Computed values

ZrTi3V2Si6 in Pm, neutral Zr-on-Ti antisite (Zr_Ti) (next to 8 Si, 2 Ti and 2 Zr), simulation box of 24 atoms; HSE; average DOS within approximately ±0.4 eV of the Fermi level 0.462 states/eV per atom
Sr2Au3CuGa4 in C222, Ge substituting for Ga (site 1 of 3), 1 in 12; r²SCAN; average DOS within approximately ±0.4 eV of the Fermi level 0.406 states/eV per atom
Ni3PtCu12 in Im-3m; BEEF-vdW; average DOS within approximately ±0.4 eV of the Fermi level 0.637 states/eV per atom
Ti2Sn3SSe9 in P1; DFT-LDA; average DOS within approximately ±0.4 eV of the Fermi level 0.401 states/eV per atom
BaCu4P2 in P2/m; WC; average DOS within approximately ±0.4 eV of the Fermi level 0.349 states/eV per atom
V3Mo8 in C2/m, Cr substituting for V (site 2 of 2), 1 in 9; HISS; average DOS within approximately ±0.4 eV of the Fermi level 0.403 states/eV per atom
LaPt4Ni in P-31m, Ga replacing Pt (Ga_Pt) (6-fold site), 1 of 24 replaced; HSE; average DOS within approximately ±0.4 eV of the Fermi level 0.523 states/eV per atom
Ru2Al3 in I4/mmm, Li replacing Ru (Li_Ru), dopant: Li, 25%; DFT-LDA; average DOS within approximately ±0.4 eV of the Fermi level 0.361 states/eV per atom
La5AgSn2 in I4/mmm, neutral La-on-Sn antisite, 32-atom cell; r²SCAN+SOC; average DOS within approximately ±0.4 eV of the Fermi level 1.073 states/eV per atom
Hf3Ni4As4 in P1; HSE; average DOS within approximately ±0.4 eV of the Fermi level 0.162 states/eV per atom
RuPtCuAl in Pmmm; SCAN; average DOS within approximately ±0.4 eV of the Fermi level 0.704 states/eV per atom
L12 Ni3In, Sb replacing In (Sb_In), 1 of 8 replaced; HSE; average DOS within approximately ±0.4 eV of the Fermi level 0.260 states/eV per atom; net μ_spin per cell 11.37 μB; maximum local spin moment 0.599 μB
La2Pd5Ge2 in P4/mmm, neutral Pd-on-La antisite (Pd_La) (12-fold site), simulation box of 36 atoms; HSE; average DOS within approximately ±0.4 eV of the Fermi level 0.421 states/eV per atom
LaY3Pd12 in P4/mmm, neutral Pd interstitial (Pd_i), simulation box of 32 atoms; GGA-PBEsol; average DOS within approximately ±0.4 eV of the Fermi level 0.479 states/eV per atom
Pt2SSe3 in P3m1, Br replacing Se (Br_Se) (site 1 of 3), dopant: Br, 3.7%; rev-vdW-DF2; average DOS within approximately ±0.4 eV of the Fermi level 0.312 states/eV per atom
Hf2VC3 in I4/mmm, B replacing C (B_C) (next to 2 Hf and 4 V), 1 of 15 replaced; GGA-PBEsol; average DOS within approximately ±0.4 eV of the Fermi level 0.345 states/eV per atom